Experiment gives FeVO4 (P-1) a density of 3.68 g/cm³. r2SCAN+U gives FeVO4 (Cmcm) a crystal density of 3.96 g cm⁻³ and an energy above the lowest-energy combination of other phases of -25 meV/atom.

DD-r2SCANH with spin-orbit coupling predicts that LuCuO2 (P6_3/mmc, no. 194) has a DD-r²SCANH E_g(min. direct) − E_g(fundamental) of 0.18 eV.

r²SCAN predicts that LuMn5Sb6 (R-3, no. 148) has a formation enthalpy of -0.33 eV atom⁻¹.

r²SCAN predicts that NaMn(CN)3 (R-3, no. 148) has a maximum local magnetic moment of 4.18 μB, a magnetization of 0.20 T and an energy by which FM order is favored over the best competing order of 7 meV per magnetic atom.

r2SCAN, of the electrons alone, at long wavelengths predicts that KY(SO4)2 (C2) has a RI of 1.585 and a birefringence of 0.049.

r²SCAN gives Mn2CoNi (P4/mmm, no. 123) a net magnetization of 2.26 Bohr magnetons per atom.

GGA-PBE gives L12 Co3Pt a crystal density of 12.57 g cm⁻³, an energy above the lowest-energy combination of other phases of 42 meV/atom, a cohesion energy of 5.20 eV atom⁻¹ and a N(E_F) of 1.31 per eV per atom.

r²SCAN gives YFe4Pt2 (P4_2/mnm, no. 136) a mean atomic volume of 16.0 A^3/atom.

r²SCAN gives Sr2GaRuO6 (P4/mcc, no. 124) a computed direct band gap of 1.32 eV.

r²SCAN predicts that MnCoB8 (P2/m, no. 10) has a net magnetization of 0.18 Bohr magnetons per atom.

r²SCAN predicts that MnCo4P (P3m1) has a mean atomic volume of 11.0 A^3/atom.

r2SCAN+rVV10 gives La3SbSe3 (P4/nmm, no. 129) a net magnetization of 0.00 Bohr magnetons per atom.

G0W0 from r2SCAN predicts that RbBF4 (F-43m, no. 216) (start: r²SCAN) has a minimum direct band gap E_g (G0W0 on r2SCAN) of 12.45 eV and a lowest direct bandgap relative to the fundamental bandgap (one-shot GW from r2SCAN) of 0.00 eV.

GGA-PBE gives ScO2H (R-3m, no. 166) a net magnetization of 0.00 Bohr magnetons per atom.

r²SCAN predicts that LiRuGa2 (Fm-3m, no. 225) has a shear modulus of elasticity of 46 GPa and a Young's modulus of 124 GPa.

r2SCAN+U predicts that MnFeF6 (C2, no. 5) has a mean atomic volume of 12.6 A^3/atom.